DFT-r2SCAN gives a NbHf15O32(102) slab [P1, triclinic] a surface energy of 1.4 J/m².

DFT-r2SCAN gives a Zn7CaO8(11-20) slab [P3m1, trigonal] a surface energy of 0.9 J/m².

DFT-r2SCAN predicts that a ThBa2O4(001) slab [Pbca, orthorhombic] has a surface energy of 0.6 J/m².

DFT-PBEsol gives a TiZr4SiSb2(310) slab [I4/mcm, tetragonal] a surface energy of 1.8 J/m².

DFT-r2SCAN gives an InHf4N2(110) slab [Cmcm, orthorhombic] a surface energy of 1.7 J/m².

DFT-r2SCAN gives the (120) surface of Ag2MgSiS4 [Pmn21] a surface energy of 0.3 J/m².

DFT-r2SCAN gives a Pt2FeTi(111) slab [I4/mmm, tetragonal] a surface energy of 2.4 J/m².

r2SCAN+rVV10 gives an ordered AgGaSe0.5S1.5(30-1) slab [C2, monoclinic] a surface energy of 0.6 J/m².